Calculated properties

B2 PdLi / RPBE / average DOS within approximately ±0.2 eV of the Fermi level: 0.325 states/eV per atom / mean magnitude of the group velocity on the Fermi surface: 7.654 10⁵ m/s
monoclinic platinum palladium silicide Pt₃PdSi₄ (space group Pm, no. 6), shear strain of +3.6% between the [001] and [100] directions / r²SCAN / average DOS within approximately ±0.2 eV of the Fermi level: 0.220 states/eV per atom
tetragonal SnCd₄S₃Te₂ (space group I4mm, no. 107), at a pressure of 1.5 GPa / GGA-PBE / average DOS within approximately ±0.2 eV of the Fermi level: 0.167 states/eV per atom
CoNi4Cu5 (space group P-6m2), -3% biaxial strain in the (0001) plane / AM05 / average DOS within approximately ±0.2 eV of the Fermi level: 0.898 states/eV per atom / near-EF spin polarization: -23.40 % / largest atomic spin magnetic moment: 1.457 μ_B
trigonal CoNi₂Al₆ intermetallic (space group P3̄m1, no. 164), lattice parameters set to CoNi₂Si₆ values / GGA-PBE / average DOS within approximately ±0.2 eV of the Fermi level: 0.489 states/eV per atom
monoclinic Si₅C₃Ge₂ (space group Cm, no. 8), uniaxial [001] strain of +2.4% / GGA-PBEsol / average DOS within approximately ±0.2 eV of the Fermi level: 0.226 states/eV per atom / uniaxial normal stress (compression negative): 3.177 GPa
Be3AlPBi2 (space group P-6m2), at 8 GPa / GGA-PBE / average DOS within approximately ±0.2 eV of the Fermi level: 0.224 states/eV per atom
trigonal SbBN₂ (space group P3m1, no. 156), at a pressure of 4 GPa / r²SCAN / average DOS within approximately ±0.2 eV of the Fermi level: 0.211 states/eV per atom / mean magnitude of the group velocity on the Fermi surface: 4.903 10⁵ m/s
tetragonal Ta₂Cu intermetallic (space group P4/mmm, no. 123) / GGA-PBE / average DOS within approximately ±0.2 eV of the Fermi level: 0.634 states/eV per atom / mean magnitude of the group velocity on the Fermi surface: 4.451 10⁵ m/s / VRH shear modulus G: 48.00 GPa / Young's modulus E in the Hill approximation: 131.1 GPa / elastic constant C11: 231.6 GPa / elastic constant C12: 133.1 GPa
C15 NbCr2 (space group Fd-3m), +2% biaxial strain in the (111) plane / GGA-PBE / average DOS within approximately ±0.2 eV of the Fermi level: 1.096 states/eV per atom / E_strained − E_unstrained: 9.563 meV atom⁻¹ / average in-plane stress (tensile positive): 5.760 GPa
orthorhombic In₂TeP (space group Imma, no. 74) / r2SCAN+D4 / average DOS within approximately ±0.2 eV of the Fermi level: 0.195 states/eV per atom
hexagonal LaPd₅ intermetallic (space group P6/mmm, no. 191) / vdW-DF-C09 / average DOS within approximately ±0.2 eV of the Fermi level: 0.809 states/eV per atom